Ga₂At₃ (#141), +1.5% equibiaxial strain in (110) by r2SCAN -> lowest optical phonon at the zone centre (negative if imaginary) -49.01 cm⁻¹
Al2AsSb (P3m1), at 2 GPa by r2SCAN -> lattice constant a 4.137 Å, lattice constant c 6.840 Å, density 4.105 g/cm³, mean distance to the nearest neighbour 2.498 Å, shortest distance from Al to its first shell of neighbours 2.450 Å, longest distance from Al to its first shell of neighbours 2.647 Å
Au₅In (#155) by PBEsol -> bulk modulus 152 GPa
TaNbMo (Imma) by PBEsol -> bulk modulus 220 GPa [experiment: TaNbMo (bcc, Im-3m): bulk modulus = 174 GPa (polycrystal, as laser-clad deposit, some gas porosity)]
GaAlNSb (#115) by HSE06 (remark: without LO-TO splitting) -> top optical phonon 808 cm⁻¹
Nb₄MoN₅ (#38) by PBEsol -> lowest optical phonon at the zone centre (negative if imaginary) 207.8 cm⁻¹, electron-phonon coupling constant λ 0.280, electrons' mean free path at 300 K 11.21 nm
NbW (Cmme) by PET-OMAD-S (machine-learned potential) -> volume 16.6 Å³ per atom
MnFeZnAl₃ (#139) by PBEsol -> density 5.603 g/cm³, mean distance to the nearest neighbour 2.502 Å, lattice constant a 4.151 Å, lattice constant c 17.69 Å, mean distance from the Zn site to its 12 nearest neighbours 2.769 Å
MoSiN₂ (#156) by HSE06 -> theoretical band gap 0.00 eV
InMoO4F (C2/m) by r²SCAN+D3(BJ) (remark: doubtful: it includes the strain energy of another functional's geometry) -> energy of formation -2.18 eV per atom
Cu₄SSeTe₂ (#156), +3% equibiaxial strain in (101̄0) by HISS+SOC -> density of states within about 0.2 eV of the Fermi level 0.550 states/eV per atom
InCuSb (#216) by HSE06 -> volume 22.4 Å³ per atom
LaLuS₂ (#123) by HSE06 -> density of states within about 0.2 eV of the Fermi level 0.428 states/eV per atom, mean Fermi velocity 8.474 10⁵ m/s, shear modulus (Hill average) 42.43 GPa, Young's modulus (Hill average) 110.8 GPa, elastic constant C11 150.9 GPa, elastic constant C12 108.0 GPa
Ni₂Cu₂InSn (#107) by LDA -> volume 14.0 Å³ per atom
Ca₂MgSe₃ (#164) by GLLB-SC -> mean electron mass 0.43 electron masses
NiSi₂P₃ (#44), +2% [100] uniaxial strain by MACE-MPA-0 (machine-learned potential) -> energy relative to the unstrained cell 1.570 meV/atom, uniaxial stress, positive in tension 1.468 GPa
InAl₃Sb₄ (#215), under 3 GPa by r2SCAN -> lowest optical phonon at the zone centre (negative if imaginary) 47.48 cm⁻¹, mean lattice thermal conductivity at 300 K 20.14 W/(m K), mean lattice thermal conductivity at 300 K with a single isotope of each element 20.33 W/(m K)
LuWO₄ (#13), under 5 GPa by PET-OMAD-S (machine-learned potential) (remark: without LO-TO splitting) -> top optical phonon 793 cm⁻¹
RbKAuP (P21/m) by LDA -> energy of formation -0.53 eV per atom
LiNaNb₂Se₆ (#25) by r2SCAN -> density of states within about 0.2 eV of the Fermi level 0.131 states/eV per atom
AlSnGe₂C₃N (#6) by HSE06 -> mean distance from Sn to its 4 nearest neighbours 2.113 Å, mean distance from Ge to its 4 nearest neighbours 1.965 Å
K₂AcLaSe₄ (#10) by PBEsol -> hole mass (harmonic mean over directions) 0.587 m_e, shear modulus (Hill average) 19.55 GPa, Young's modulus (Hill average) 48.94 GPa, Poisson's ratio (Hill average) 0.252, longitudinal speed of sound in a polycrystal 3.479 km/s
Ra₂SeF₂ (#139) by PET-MAD-S 1.6 (machine-learned potential) -> lowest optical phonon at the zone centre (negative if imaginary) 42.21 cm⁻¹
MgSrPdAg (R3m) by HSE06 -> density of states within about 0.2 eV of the Fermi level 0.314 states/eV per atom, mean Fermi velocity 9.090 10⁵ m/s